Computed values

aqueous [TeO2F(OH)]²⁻, seesaw, singlet | B3LYP-D4/C-PCM with 12 explicit outer waters | mean bond length from Te to F: 2.430 Å | mean bond length from Te to oxo: 1.889 Å | mean bond length from Te to hydroxide: 2.041 Å | number of hydrogen bonds donated to the outer waters: 1 | number of hydrogen bonds accepted from the outer waters: 9